Computed values

| compound | space group | method | result |
|---|---|---|---|
| K3InBrCl3 | Pm-3m | r2SCAN | E_form -1.84 eV/atom |
| Ni2TaAl | Fm-3m | r2SCAN | bulk modulus B0 211 GPa |
| Sc2InGa | Fm-3m | r2SCAN | E_form -0.53 eV/atom |
| monoclinic MoO8Ta2 | Cm | r2SCAN | V/N 13.8 Å³ per atom |